Computed values

BaSrSeTe(11-20) slab (R3m, No. 160), d_slab = 9.3 Å / hybrid DFT (HSE06) / electron affinity χ 1.95 eV